r2SCAN run on wurtzite AlN [P63mc], Ca on Al's site next to Si on Al's site, charge +1, C1 symmetry finished: ⟨d(Si–N)⟩ over 2 N neighbors of the defect Si = 1.746 Å, total spin moment m_spin = 1 μ_B